{"compound": "tetragonal Ba2TaS2Se2 (100)", "space_group": "I4/mmm", "system": "11.9 Å thick film", "method": "rev-vdW-DF2", "density of states within about 0.2 eV of the Fermi level [states/eV per atom]": 0.431}
{"compound": "rhombohedral BaRh2Sb (10-10)", "space_group": "R-3m", "system": "7.8 Å thick film", "method": "DFT-r2SCAN", "remark": "doubtful: the average over energy may be far from the value at the Fermi level itself, and can even change the other way", "density of states within about 0.2 eV of the Fermi level [states/eV per atom]": 0.493}
{"compound": "monoclinic NaLi2AgIn2Ga2S8", "space_group": "C2", "method": "PBEsol+D3(BJ)", "hole mass (harmonic mean over directions) [m_e]": 0.711}
{"compound": "tetragonal CaLaCo4P4 (101)", "space_group": "P4/mmm", "system": "3.5 Å thick film", "method": "HSEsol", "remark": "doubtful", "work function [eV]": 4.66}
{"compound": "PdNi5Se8", "space_group": "I-4m2", "system": "neutral Pd-on-Se antisite (next to 4 Ni), 28-atom cell", "method": "optPBE-vdW", "density of states within about 0.4 eV of the Fermi level [states/eV per atom]": 0.572}
{"compound": "monoclinic CaY2HfP4", "space_group": "P2/m", "system": "Hf_Y⁰ (site 1 of 2), 32-atom simulation cell", "method": "DFT-PBEsol", "density of states within about 0.4 eV of the Fermi level [states/eV per atom]": 0.167}
{"compound": "tetragonal Cu8P (100)", "space_group": "I4/mmm", "system": "7.6 Å thick film", "method": "DFT-r2SCAN", "density of states within about 0.2 eV of the Fermi level [states/eV per atom]": 0.231}
{"compound": "tetragonal GdOs2Si2", "space_group": "I4/mmm", "system": "Fe_Os, 1 out of 10", "method": "HSEsol", "density of states within about 0.4 eV of the Fermi level [states/eV per atom]": 0.352, "spin polarisation near the Fermi level [%]": -5.80, "net spin moment of the cell [μB]": 37.78, "largest spin moment on one atom [μB]": 7.111}
{"compound": "monoclinic Ca2LaCu4Ga2", "space_group": "C2/m", "method": "DFT-HSE06", "density of states within about 0.2 eV of the Fermi level [states/eV per atom]": 0.440}
{"compound": "rhombohedral FeRh4Si2", "space_group": "R-3m", "system": "Ni_Fe, 1 out of 4", "method": "DFT-r2SCAN", "substitution energy [eV]": 0.29}
{"compound": "tetragonal Ti6C2O (001)", "space_group": "P42/mnm", "system": "13.7 Å thick film", "method": "r2SCAN+D3(BJ)-ATM", "density of states within about 0.2 eV of the Fermi level [states/eV per atom]": 0.691}
{"compound": "CaAu2In2", "system": "(100)-oriented slab, thickness ≈ 9 Å, indices referred to the ordered cell", "method": "DFT-HSE06", "work function [eV]": 3.89}